First-principles data

Ga1 Mg4 Pt2 Sn1 [P-6m2], +1% uniaxial strain parallel to [1-100]
functional: r2SCAN meta-GGA
density of states within about 0.2 eV of the Fermi energy: 0.167 states/eV per atom
energy relative to the unstrained structure: 0.637 meV per atom
longitudinal stress in uniaxial tension (+) or compression (−): 1.072 GPa

C2 Cr1 Mo2 N2 Ti1 [P-3m1]
functional: optPBE-vdW
density of states within about 0.4 eV of the Fermi energy: 0.464 states/eV per atom
spin polarization P close to the Fermi level: -1.69 %
largest atomic spin magnetic moment: 0.484 μB